[r²SCAN] rhombohedral In₅As₄Sb (R3m), at 1 gigapascals (remark: without LO-TO splitting): maximum zone-center phonon frequency (no LO-TO splitting) = 228 cm^-1
[r²SCAN] orthorhombic Hf₂TiN (Immm) (remark: without LO-TO splitting): maximum zone-center phonon frequency (no LO-TO splitting) = 630 cm^-1
[PET-OMAD-S (machine-learned potential)] tetragonal MoRuAu (I4mm) (remark: without LO-TO splitting): maximum zone-center phonon frequency (no LO-TO splitting) = 205 cm^-1
[HSE06] Mg8SeSTe6 (Pm), -1% uniaxial strain along [010] (remark: without LO-TO splitting): maximum zone-center phonon frequency (no LO-TO splitting) = 314 cm^-1
[PBEsol] orthorhombic GaAlB₂Sb₄ (Pmm2), (001) biaxial strain, ε∥ = +3%, ε⊥ = 0 (remark: without LO-TO splitting): maximum zone-center phonon frequency (no LO-TO splitting) = 480 cm^-1
[HSE06] rock-salt CdSe, biaxially strained by +2% in the (001) plane (remark: without LO-TO splitting): maximum zone-center phonon frequency (no LO-TO splitting) = 109 cm^-1 [experimental value: unstrained CdSe (wurtzite, P63mc): zone-centre TO phonon 172 cm⁻¹ (E1 (E perpendicular to c))]
[PET-MAD-S 1.6 (machine-learned potential)] SrMg2Al2 (I4/mmm) (remark: without LO-TO splitting): maximum zone-center phonon frequency (no LO-TO splitting) = 285 cm^-1
[BEEF-vdW] tetragonal TaRh (P4/mmm) (remark: without LO-TO splitting): maximum zone-center phonon frequency (no LO-TO splitting) = 193 cm^-1
[PET-OMAD-S+D3(BJ) (machine-learned potential)] trigonal Mg₃STe₂ (P3̄m1), biaxially strained by +2% in the (101̄0) plane (remark: without LO-TO splitting): maximum zone-center phonon frequency (no LO-TO splitting) = 295 cm^-1
[PET-OMat-S (machine-learned potential)] tetragonal TaPtAl (I4mm) (remark: without LO-TO splitting): maximum zone-center phonon frequency (no LO-TO splitting) = 345 cm^-1
[PET-OMat-S (machine-learned potential)] hexagonal AgCu (P6₃/mmc), using the SnCu cell parameters (remark: without LO-TO splitting): maximum zone-center phonon frequency (no LO-TO splitting) = 183 cm^-1
[PBEsol] tetragonal LuAgO (P4/nmm) (remark: without LO-TO splitting): maximum zone-center phonon frequency (no LO-TO splitting) = 568 cm^-1
[r²SCAN] cubic ZrFe₂Ga (Fm3̄m), using the TiFe₂Ga cell parameters (remark: doubtful: a control may not isolate what it is meant to, or may not be quite as described; without LO-TO splitting): maximum zone-center phonon frequency (no LO-TO splitting) = 301 cm^-1
[PBEsol] orthorhombic Al₃BP₃As (Pmm2), biaxially strained by +1% in the (001) plane (remark: without LO-TO splitting): maximum zone-center phonon frequency (no LO-TO splitting) = 632 cm^-1
[PBEsol] tetragonal Nb₅Mo₃ (P4/mmm), at 4.5 gigapascals (remark: without LO-TO splitting): maximum zone-center phonon frequency (no LO-TO splitting) = 264 cm^-1
[PBEsol] trigonal Na₂HfF₆ (P3̄1m) (remark: without LO-TO splitting): maximum zone-center phonon frequency (no LO-TO splitting) = 578 cm^-1
[r²SCAN] tetragonal TaTiNb₄Si₄ (P4/m) (remark: without LO-TO splitting): maximum zone-center phonon frequency (no LO-TO splitting) = 485 cm^-1
[PBEsol] K2CaCl4 (C2/m) (remark: without LO-TO splitting): maximum zone-center phonon frequency (no LO-TO splitting) = 251 cm^-1
[r²SCAN] Zr2Ta2CoIrSi4 (C222) (remark: without LO-TO splitting): maximum zone-center phonon frequency (no LO-TO splitting) = 522 cm^-1
[r²SCAN] antiperovskite Sr₃SnO (Pm3̄m), -1.6% strain applied along the [001] axis (remark: without LO-TO splitting): maximum zone-center phonon frequency (no LO-TO splitting) = 278 cm^-1
[MACE-MPA-0 (machine-learned potential)] tetragonal BaAl₂Se₄ (I4/m), using the BaFe₂Se₄ cell parameters (remark: without LO-TO splitting): maximum zone-center phonon frequency (no LO-TO splitting) = 574 cm^-1
[r²SCAN] Li2TiF6 (P-31m), +2.25% shear strain between [0001] and [1-100] (remark: without LO-TO splitting): maximum zone-center phonon frequency (no LO-TO splitting) = 606 cm^-1
[r²SCAN] rhombohedral MgCdZn₃S₅ (R3m) (remark: without LO-TO splitting): maximum zone-center phonon frequency (no LO-TO splitting) = 395 cm^-1
[PET-OMat-S+D3(BJ) (machine-learned potential)] tetragonal Ga₂Al₃P₅ (I4̄m2) (remark: without LO-TO splitting): maximum zone-center phonon frequency (no LO-TO splitting) = 477 cm^-1
[HSE06] rhombohedral Mg₃HgSe₂Te₂ (R3m) (remark: without LO-TO splitting): maximum zone-center phonon frequency (no LO-TO splitting) = 306 cm^-1
[r²SCAN] hexagonal Ti₆HfAl (P6̄m2), biaxially strained by +1% in the (0001) plane (remark: without LO-TO splitting): maximum zone-center phonon frequency (no LO-TO splitting) = 276 cm^-1
[r²SCAN] monoclinic Cu₂CdGeS₃Se (Cm) (remark: without LO-TO splitting): maximum zone-center phonon frequency (no LO-TO splitting) = 364 cm^-1
[r²SCAN] tetragonal AuGaS₂ (I4̄2d) (remark: without LO-TO splitting): maximum zone-center phonon frequency (no LO-TO splitting) = 354 cm^-1
[PBEsol] triclinic La₂YScO₆ (P1) (remark: without LO-TO splitting): maximum zone-center phonon frequency (no LO-TO splitting) = 584 cm^-1
[PBEsol] tetragonal AlBN₂ (P4̄m2), biaxially strained by -0.75% in the (110) plane (remark: without LO-TO splitting): maximum zone-center phonon frequency (no LO-TO splitting) = 945 cm^-1
[MACE-MPA-0 (machine-learned potential)] rhombohedral SbInS₃ (R3c) (remark: without LO-TO splitting): maximum zone-center phonon frequency (no LO-TO splitting) = 292 cm^-1
[LDA] orthorhombic Au₂CdSiSe₂Te₂ (Fmm2) (remark: without LO-TO splitting): maximum zone-center phonon frequency (no LO-TO splitting) = 353 cm^-1